Calculated properties

Zn2SnO4 (P4122) with Ta on 6.25% of the Zn sites (1.5×10²¹ cm⁻³), periodic array of neutral dopants, site beside 6 O, at the undoped r2SCAN lattice, site symmetry 1, no spin-orbit coupling / HSE06 on r2SCAN geometries (remark: not checked against measurements; one dopant per cell can't show mixed charge states) / number of delocalized host-band carriers per dopant atom: 0.00
In₂O₃ in the Ia-3 structure with 2.08% substitution of O by S (9.5×10²⁰ cm⁻³), periodic dopants in the neutral charge state, lattice vectors of the r2SCAN-relaxed undoped host, spin-orbit effects omitted / HSE06 on r2SCAN geometries (remark: not checked against measurements) / number of delocalized host-band carriers per dopant atom: 0.00 / calculated band gap Eg of the undoped host: 2.587 eV
AlN (P63mc) with Te on 6.25% of the N sites (3.0×10²¹ cm⁻³), periodic array of neutral dopants, at the undoped r2SCAN lattice, no spin-orbit coupling / LAK on r2SCAN geometries (remark: not checked against measurements; the structure may be peculiar to so small a cell; one dopant per cell can't show mixed charge states) / number of delocalized host-band carriers per dopant atom: 0.00
cubic BN (F-43m) doped with C on 1.56% of the B sites (1.3×10²¹ cm⁻³), periodic doping, neutral charge state, lattice vectors held at pristine r2SCAN values, 3m symmetry at the dopant, SOC off / TASK on r2SCAN geometries (remark: not checked against measurements; one dopant per cell can't show mixed charge states) / number of delocalized host-band carriers per dopant atom: 0.00
2H polytype of WSe₂ (P63/mmc) with oxygen replacing 6.25% of the selenium (2.0×10²¹ dopant atoms per cm³), bulk layered host at its undoped r2SCAN+rVV10 lattice constants, regularly spaced neutral dopants, without spin-orbit effects / HSE06 on r2SCAN+rVV10 geometries (remark: not checked against measurements) / number of delocalized host-band carriers per dopant atom: 0.00 / calculated band gap Eg of the undoped host: 1.496 eV
InP:N (F-43m, N_N = 6.1×10²⁰ cm⁻³, 3.12% of P sites), ordered neutral dopants, r2SCAN+rVV10 lattice parameters of the pristine host, spin-orbit coupling neglected / DFT-r2SCAN (remark: not checked against measurements) / number of delocalized host-band carriers per dopant atom: 0.00
4H-SiC (space group P6₃mc) with 1.56% of the C atoms replaced by Cd (7.6×10²⁰ cm⁻³), periodic neutral impurity centers of 3m symmetry, hexagonal site with a first shell of 4 Si, pristine r2SCAN lattice vectors, non-SOC calculation / LAK on r2SCAN geometries (remark: not checked against measurements; one dopant per cell can't show mixed charge states) / number of delocalized host-band carriers per dopant atom: 0.00
B-substituted GaN (P63mc, Ga-site dopant fraction 2.78%, dopant concentration 1.2×10²¹ cm⁻³), periodic dopants in the neutral charge state, lattice vectors of the r2SCAN-relaxed undoped host, spin-orbit effects omitted / HSE06 on r2SCAN geometries (remark: not checked against measurements) / number of delocalized host-band carriers per dopant atom: 0.00 / calculated band gap Eg of the undoped host: 3.199 eV / calculated lowest unoccupied minus highest occupied band energy in the doped supercell over the k-point set: 3.138 eV
4H-SiC (space group P6₃mc) in which Mn replaces 6.25% of the C atoms (3.0×10²¹ cm⁻³), q = 0 dopants repeated periodically, hexagonal site bonded to 4 Si, r2SCAN lattice constants of the undoped host, Cₛ site symmetry, spin-orbit omitted / DFT-r2SCAN (remark: not checked against measurements; another form is close in energy, and other methods may prefer it; one dopant per cell can't show mixed charge states) / number of delocalized host-band carriers per dopant atom: 0.00
GaN (P63mc) with Ti on 2.78% of the Ga sites (1.2×10²¹ cm⁻³), periodic array of neutral dopants, at the undoped r2SCAN lattice, site symmetry m, no spin-orbit coupling / HSE06 on r2SCAN geometries (remark: not checked against measurements; another form is close in energy, and other methods may prefer it; one dopant per cell can't show mixed charge states) / number of delocalized host-band carriers per dopant atom: 0.00
Tl-substituted InP (F-43m, 3.12% Tl occupancy on the In site, 6.1×10²⁰ cm⁻³), periodic array of neutral dopants, at the undoped r2SCAN+rVV10 lattice, no spin-orbit coupling / DFT-r2SCAN (remark: not checked against measurements) / number of delocalized host-band carriers per dopant atom: 0.00